- orthorhombic O<sub>3</sub>SnSr (space group Pnma, No. 62): r2SCAN+D3(BJ) (remark: doubtful: it includes the strain energy of another functional's geometry) heat of formation -2.55 eV per atom
- Hf<sub>2</sub>PtS<sub>3</sub>Se<sub>3</sub>, bismuth incorporated on the selenium sublattice (BiSe) (site 1 of 3) in a sheet, on 1 of 9 sublattice sites: DFT-HSE06 (remark: doubtful: it includes the strain energy of another functional's geometry) ΔE<sub>sub</sub> 2.00 eV
- Be<sub>2</sub>Hg<sub>3</sub>Te<sub>10</sub>Zn<sub>5</sub> (space group Pm, No. 6): DFT-HSE06 (remark: doubtful: it includes the strain energy of another functional's geometry) excess enthalpy over a mechanical mixture of R3m BeZn<sub>4</sub>Te<sub>5</sub> and R3m BeHg<sub>4</sub>Te<sub>5</sub> 3.786 meV per atom
- Sr2ScTaO6 (space group C2/m), Mo substituting for Ta, 1 in 4: DFT-r2SCAN net μ<sub>spin</sub> per cell 1 Bohr magnetons, largest atomic spin magnetic moment 0.569 Bohr magnetons
- Al3BP2As2 (space group Pmm2), neutral P-on-B antisite, 72-atom cell: DFT-r2SCAN average outward displacement of the defect's nearest neighbors 0.263 angstrom, maximum displacement of a host atom from its unrelaxed position 0.291 angstrom
- PtRh<sub>4</sub> (space group I4/m, No. 87), (1 0 1) surface, 9.7 Å slab: r2SCAN+SOC (remark: doubtful: it includes the strain energy of another functional's geometry) specific surface energy 2.54 J m⁻²
- FO<sub>15</sub>Si<sub>2</sub>Zr<sub>6</sub> (space group P1, No. 1), near configuration: optB88-vdW (remark: doubtful: the moment doesn't fit the electron count, so bands are partly filled on this k-mesh) calculated max. energy gap near E<sub>F</sub> 3.626 eV, calculated gap between the highest occupied and lowest unoccupied levels 0.000 eV
- Ba3Sn5 (space group Cmcm), Ca substituting for Ba (10-fold site), 1 in 12: AM05 calculated gap between the highest occupied and lowest unoccupied levels 0.000 eV
- CsFH<sub>2</sub>Na<sub>2</sub> (space group Immm, No. 71), (0 1 0) surface, 11.5 Å slab: r2SCAN+rVV10 IP 4.10 eV
- NZr<sub>4</sub> (space group Pm-3m, No. 221), oxygen incorporated on the nitrogen sublattice (ON), on 1 of 8 sublattice sites: DFT-HSE06 mean density of states in a window of roughly ±0.4 eV centred on E<sub>F</sub> 0.677 states/eV per atom
- B20 RuSi, molybdenum incorporated on the silicon sublattice (MoSi), on 1 of 16 sublattice sites: DFT-HSE06 (remark: doubtful: it includes the strain energy of another functional's geometry) ΔE<sub>sub</sub> 3.08 eV
- Hg<sub>2</sub>Se<sub>3</sub>Te<sub>2</sub>Zn<sub>3</sub> (space group Cm, No. 8), (0 1 0) surface, 4.2 Å slab: PET-OMAD-S (machine-learned potential) specific surface energy 0.21 J m⁻²